DFT results

Formula & Theory & Remark & Migration barrier of the pair of substitutional Te and a vacancy on Rh sites (along [001]) [eV] & Migration barrier of the pair of substitutional Te and a vacancy on Rh sites (along [1-30]) [eV] & Migration barrier of the Te interstitial or interstitialcy (along [1-30]) [eV] \\
\hline
grain boundary diffusion of Te along the Σ5 (310)[001] symmetric tilt grain boundary in fcc Rh & PBEsol & the same calculation in r2SCAN missed its lab check & 1.53 & 1.56 & 0.73 \\